vdW-DF-C09 predicts that manganese niobium bromide (MnNbBr6) (space group P-31m, #162) has a shear modulus (Hill average) of 12.90 GPa, a Young's modulus (Hill average) of 31.70 GPa, an elastic constant C11 of 34.60 GPa, an elastic constant C12 of 9.17 GPa, an elastic constant C13 of 7.14 GPa and an elastic constant C33 of 64.78 GPa.
PET-OMat-S (machine-learned potential) predicts that MgAgAs-type ScAuSn has a shear modulus (Hill average) of 39.69 GPa, a Young's modulus (Hill average) of 103.3 GPa, an elastic constant C11 of 121.0 GPa, an elastic constant C12 of 69.55 GPa, an elastic constant C44 of 53.12 GPa and a Poisson's ratio (Hill average) of 0.301.
Stillinger-Weber (force field) predicts that Cd8SeS3Te4 (space group P3m1, #156) has a shear modulus (Hill average) of 25.71 GPa, a Young's modulus (Hill average) of 65.54 GPa, an elastic constant C11 of 81.18 GPa, an elastic constant C12 of 31.63 GPa, an elastic constant C13 of 29.64 GPa and an elastic constant C33 of 92.33 GPa.
SevenNet-0 (machine-learned potential) predicts that Ni2GeSi (space group P21/m, #11) has a shear modulus (Hill average) of 34.59 GPa and a Young's modulus (Hill average) of 96.19 GPa.
PET-OMAD-S (machine-learned potential) gives zirconium titanium silicide (ZrTiSi2) (space group Pmn21, #31) a shear modulus (Hill average) of 93.12 GPa and a Young's modulus (Hill average) of 229.2 GPa.
PET-MAD-S 1.6 (machine-learned potential) predicts that Al4B2P5N (space group P1, #1) has a shear modulus (Hill average) of 75.35 GPa, a Young's modulus (Hill average) of 184.0 GPa, a highest zone-centre vibration of the computed cell of 721.5 cm⁻¹, an energy of mixing from Al6P5N and B6P5N in the P31m structure of 108.0 meV/atom, a Poisson's ratio (Hill average) of 0.221 and a Vickers hardness (empirical estimate) of 11.38 GPa.
PET-OMat-S (machine-learned potential) gives platinum iridium silicide (Pt3IrSi4) (space group Cm, #8) a shear modulus (Hill average) of 81.23 GPa, a Young's modulus (Hill average) of 213.2 GPa, a highest zone-centre vibration of the computed cell of 421.7 cm⁻¹, a Poisson's ratio (Hill average) of 0.312, a longitudinal speed of sound in a polycrystal of 4.923 km/s and a transverse speed of sound in a polycrystal of 2.574 km/s.
PET-OMAD-S+D3(BJ) (machine-learned potential) predicts that In4AlAs5 (space group R3m) has a shear modulus (Hill average) of 26.59 GPa, a Young's modulus (Hill average) of 69.74 GPa, an elastic constant C11 of 102.5 GPa, an elastic constant C12 of 42.96 GPa, an elastic constant C13 of 37.79 GPa and an elastic constant C33 of 112.1 GPa.
SevenNet-l3i5 (machine-learned potential) gives gallium scandium oxide (GaScO3) (space group C2/m, #12) a shear modulus (Hill average) of 63.47 GPa, a Young's modulus (Hill average) of 166.1 GPa, a highest zone-centre vibration of the computed cell of 692.1 cm⁻¹, a Poisson's ratio (Hill average) of 0.308, a longitudinal speed of sound in a polycrystal of 7.178 km/s and a transverse speed of sound in a polycrystal of 3.779 km/s.
PET-OMat-S (machine-learned potential) gives the Y-Zr-Ru-Cu compound YZrRu2Cu2 (space group P3m1, #156) a shear modulus (Hill average) of 27.36 GPa, a Young's modulus (Hill average) of 76.64 GPa, an elastic constant C11 of 176.9 GPa, an elastic constant C12 of 126.0 GPa, an elastic constant C13 of 94.87 GPa and an elastic constant C33 of 175.8 GPa.
MACE-MPA-0 (machine-learned potential) predicts that indium gallium aluminum nitride (InGa3Al2N6) (space group P3m1, #156) has a shear modulus (Hill average) of 91.06 GPa, a Young's modulus (Hill average) of 229.1 GPa, an elastic constant C11 of 297.5 GPa, an elastic constant C12 of 105.7 GPa, an elastic constant C13 of 70.68 GPa and an elastic constant C33 of 331.6 GPa.
PET-MAD-S 1.6 (machine-learned potential) gives iridium platinum germanide (IrPtGe2) (space group Pmc21, #26) a shear modulus (Hill average) of 64.78 GPa and a Young's modulus (Hill average) of 168.8 GPa.